DFT results

## O4 Pb3 Sn1 (I4mm, no. 107), 2D sheet, 2L
DFT-LDA results
remark: doubtful
ionization energy: 5.01 eV

## alpha-NaVO3 (C2/c), (001) surface, 11.1 Å film
DFT-LDA results
ionization energy: 7.15 eV

## Bi2 In1 Sb1 Te6 (Pm, no. 6), 2D sheet, 1 ML
PBE+D3(BJ) results
remark: doubtful
ionization energy: 5.08 eV

## (001)-oriented B1 AgCl surface, 21.8 Å thick layer
r2SCAN meta-GGA results
ionization energy: 5.48 eV
experiment: AgCl (Fm-3m): ionisation energy = 6 eV (photoemission threshold)